Calculated properties

## Sc3Co2Zn (P4/mmm)
r2SCAN results
net magnetic moment μ: 0.1 μB/atom

## NaRuO3 (R-3c)
PBEsol results
net magnetic moment μ: 0.0 μB/atom

## Ti3NbC2N2 (Pmm2)
LDA results
net magnetic moment μ: 0.0 μB/atom

## L12 MnPt3, under biaxial strain of +1.6% in the (110) plane, other dimensions fixed
WC results
net magnetic moment μ: 1.1 μB/atom
measured: unstrained MnPt3 (Cu3Au type, Pm-3m): saturation moment per atom 1.03 μB (77 K)